First-principles data

crystal	system	method	strain at the best simple match to rutile TiO2(001) [%]	strain at the best match to rutile TiO2(001) that keeps its symmetry [%]	strain at the best simple match to rutile TiO2(001) that keeps its symmetry [%]	smallest cell that fits rutile TiO2(001) within 2% [Å²]
zinc-blende manganese monoxide	substrate: TiO2(001)	r2SCAN+U	2.8	2.8	2.8	190